B2GP-PLYP-D3(BJ)//ωB97X-D3(BJ) gives the gas-phase dissociative electron attachment e⁻ + GaCpCl2 → GaCpCl + Cl⁻ (remark: not checked against measurements) a thermodynamic threshold energy at 0 K of 0.64 eV. LAK on r²SCAN geometries predicts that a Ga atom (bonded to 4 O; 3.10 Å from the defect) at interstitial H (charge -1; as a hydroxyl; nearest metals Zn at 2.5 Å, In at 2.6 Å, Ga at 2.6 Å, Zn at 2.6 Å and Zn at 2.7 Å) in amorphous In-Ga-Zn-O (In:Ga:Zn = 2:1:2) (remark: such values missed their lab check; a learned potential made the glass; it may ionize in a larger cell; metals trap two of the electrons, and in HSE06 such forms are almost never as stable as charge +1; the sign means little, as η is near 1) has a C_Q(⁷¹Ga) of -13.6 MHz. rev-vdW-DF2 predicts that Al(acac)(CH3)2 adsorbed on Al-terminated RuAl(100) (acac: acetylacetonate) (remark: this method missed its lab check) has an Ead (negative = bound) of -2.65 eV and a ΔE_form (ref. Al(s), CH4(g), H2O(g), H2(g)) of 2.03 eV. PBEsol on rescaled r²SCAN geometries gives the Ru_Cu-H_i pair in copper (Cu) (Fm-3m) (supercell size: 108 sites) (remark: not checked against measurements) a binding energy of the lowest-energy configuration found (positive = attractive) of 0.294 eV. PBEsol gives In6 cluster on Mo(110) (non-reacted adsorption configuration) (remark: the same calculation in r2SCAN+rVV10 missed its lab check; a larger cell may hold a lower, longer shape) an energy of the heaped or upright form less the flat-lying form of 1.05 eV. PBEsol ΔSCF on r²SCAN+rVV10 geometries gives a C atom (in C10H9Ru; bonded to 2 C and Ru, and to 3 Co of the surface) of reacted RuCp2 (split into C10H9Ru (on Co) and H (on Co)) on adsorbate-free Co (0001) facet (at a coverage of 1.19/nm²) (remark: not checked against measurements; other products may be lower) a C 1s core-electron binding energy shift (ΔCEBE) from C attached to H, 2 C and Ru in an isolated RuCp2 molecule after adding the work function of the surface without adsorbate of -0.63 eV. r²SCAN+rVV10 predicts that polar orthorhombic (Pca21) Hf0.5Zr0.5O2 with Gd on 6.25% of the cation sites and compensating vacancies on 1.56% of the O sites (clamped to the polar phase's (111) plane at -2% biaxial strain, in its own lowest orientation, one quasi-random Hf15Zr15Gd2O63 cell) has a mean Bader charge on Gd atoms of 2.19 e, a mean Bader charge on Hf atoms of 2.72 e, a mean Bader charge on Zr atoms of 2.68 e and a mean Bader charge on O atoms of -1.36 e. scalar-relativistic CCSD(T) gives an isolated Se⁰–Mo⁰ atom pair (lowest-energy state found, with respect to the isolated atoms) (remark: not checked against measurements) an interaction energy at a separation of 1.8 Å of 0.985 eV, an interaction energy at a separation of 2 Å of -2.079 eV and an interaction energy at a separation of 2.2 Å of -2.996 eV. RPBE on rescaled r²SCAN geometries gives an isolated [110] nanowire with a diameter of 1.09 nm, made of columbium (Nb) (Im-3m) (24-atom repeat unit) (remark: functionals differ widely on its moments) a g(EF), electronic density of states per atom at the Fermi level of 1.02 states/(eV atom). r²SCAN+rVV10 gives HfO2 with the monoclinic P21/c structure, Nd acceptors on 18.8% of the cation sublattice, O-site vacancies (4.69%) providing charge compensation (no applied stress, one SQS realization with cell contents Hf26Nd6O61) a crystallographic density of 9.382 g/cm^3 and an effective IR-active phonon frequency of 310 cm^-1. HSE06 gives a vacancy of Si next to interstitial F in diamond cubic Si (Fd-3m) (charge 0, spin 1/2, about Cs symmetry, nucleus: Si with 4 Si at 2.35 to 2.36 Å, 5.82 Å from the atom with the most spin) a site spin magnetisation (Voronoi-cell integration) of 0.019 electrons, an atomic s spin population ρs (PAW sphere) of 0.002 electrons, a site-projected net spin of p character (PAW sphere) of 0.006 electrons and a d-orbital spin population in the atom's PAW sphere of 0.001 electrons. HSE06-D3(BJ)//r²SCAN+rVV10 gives the reaction Al(CH3)3(g) + H* → Al(CH3)2* + CH4(g) (exchange with a surface group; the molecule's C atom bonds to the surface group's H atom, and the rest of the molecule stays on the surface) at a surface N atom on H-covered GaN(000-1) (H on three top atoms in four, 1.05 nm² cell) (remark: not checked against measurements) a precursor-state adsorption energy before reaction (negative = bound) of -2.50 eV, an E_rxn (separated products vs. separated reactants) of -1.81 eV, an energy of reaction from isolated reactants to adsorbed products, before any product desorbs of -2.05 eV and an E_des of the gaseous product of 0.24 eV. r²SCAN+rVV10 gives the band of the twist of CH2 bonded to C and Si (mixed with the rock of CH3 bonded to C; the higher in wavenumber of 2 such; one mode per cell) at the reacting site after the step O-H* + Si(nPr)(OMe)3 → O-Si(nPr)(OMe)2* + MeOH on SiO2(101) (α-cristobalite, 4.9 single silanols/nm²) (in-plane cell area of 1.6 nm²) (remark: not checked against measurements; the product may have lower forms) an IIR per cell (E ⊥ surface) of 0.0 km/mol. TASK gives an O vacancy near the interface of amorphous HfO2 on amorphous InGaZnO4 (0.0 Å into the amorphous HfO2 from interface 1, at a site bonded to 2 Hf + 1 In + 1 Zn) (remark: one site in one model; shallow levels aren't counted; includes a wider rearrangement of the stack; a lower structure may be missing) an equilibrium charge state over the entire bandgap of amorphous InGaZnO4 of 2 e. PBE0-D3(BJ)/SMD//B3LYP-D4 with no outer waters gives the aqueous conversion of [HfF(H2O)7]³⁺ (dodecahedral, singlet) to [HfF(H2O)6]³⁺ (pentagonal bipyramidal, singlet) (balanced by liquid water) (remark: not checked against measurements) a standard Gibbs free energy change at 25 °C of 8.9 kJ/mol. r2SCAN predicts that an O atom (bonded to 2 In, 1 Ga and 1 Zn; 2.41 Å from the defect) at an O vacancy (charge 0; the missing O was bonded to 2 In, 1 Ga and 1 Zn; nearest metals Ga at 2.0 Å, Zn at 2.5 Å, In at 2.6 Å, In at 2.9 Å and Zn at 3.3 Å) in a-InGaZnO4 at a low density of 4.75 g/cm³ (remark: such values missed their lab check; a learned potential made the glass) has a ¹⁷O C_Q of -3.19 MHz and a quadrupolar asymmetry parameter ηQ of 0.58. scalar-relativistic MP2 predicts that an isolated K⁰–Mo⁰ atom pair (lowest electronic state found, head-on collision, vs. center-of-mass energy) (remark: not checked against measurements) has a closest-approach distance at 10 eV of 1.647 Å, a closest-approach distance at 30 eV of 1.355 Å, a closest-approach distance at 100 eV of 1.052 Å, a closest-approach distance at 300 eV of 0.810 Å, a closest-approach distance at 1000 eV of 0.565 Å and a closest-approach distance at 3000 eV of 0.3862 Å. r²SCAN+rVV10 gives the reaction Si-Si + HCl → Si-Cl + H-Si of one molecule with one Si-Si bond in hydrogenated amorphous silicon carbide (SiC:H) with 42% H (modelled as Si40C44H60) (at one 2.4 Å bond picked for a low transition state, with the attacked Si bonded to 3 C and 1 Si, and the leaving Si to 3 C and 1 Si at angles of 96°, 101° and 118° to the bond) (remark: the glass is a bond-switching model) a ZPE correction to the energy of the unreacted molecule next to the bond (relative to the free gas and bare glass) of 0.04 eV and a ΔE_ZPE at the TS (vs. free gas + empty glass) of -0.02 eV. optB88-vdW//r²SCAN+rVV10 gives the reaction HfCl4 → HfCl3* + Cl* at a full inhibitor layer of ethanethiol (bound by EtSH → C2H5S* + ½ H2; 6.3 per nm²) on bare (0001) face of ruthenium (A = 1.57 nm² per cell) (remark: not checked against measurements; the inhibitors move aside, over an unknown barrier) an E(adsorbed products) − E(separated reactants) of 1.17 eV. RPBE//rev-vdW-DF2 predicts that Si2H6_ads → SiH3SiH2_ads + H_ads on silicon-terminated NbSi2(10-12) (remark: it probably has a faster way to split) has a forward activation barrier from the adsorbed reactant of 0.01 eV and an apparent activation barrier, referenced to the gas-phase reactant of -0.13 eV. B2GP-PLYP-D3(BJ)//ωB97X-D3(BJ) gives the gas-phase dissociative ionization e⁻ + LaCl2(NHMe) → LaCl2 + NHMe⁺ (rearranged) + 2 e⁻ (remark: not checked against measurements) a thermodynamic threshold energy at 0 K of 9.84 eV. HSE06//r²SCAN+rVV10 gives initially bare monoclinic ZrO2(-111), after adsorbing 5.3 HBr per nm² (1.33 nm² cell) (remark: a rebuilt layer, which a real surface needn't reach) a vacuum level offset between the modified and unmodified surfaces (modified minus unmodified), referenced to the bulk-like region of the slab of 1.25 eV. PBE0-D3(BJ)//ωB97X-D3(BJ) gives the gas-phase dissociative electron attachment e⁻ + NbF4(NCO) → NbF3(NCO) + F⁻ (remark: not checked against measurements) a thermodynamic threshold energy at 0 K of 1.85 eV. PBEsol predicts that the [011] step on the (100) surface of aluminium (Al) (Fm-3m) (no reconstruction, monolayer-high, from the (7 -1 1) vicinal surface with 9.9 Å wide terraces) (remark: such dipoles came out smaller than the few measured ones) has a step-induced dipole moment μ per edge repeat (μ > 0 lowers the work function) of 0.043 D.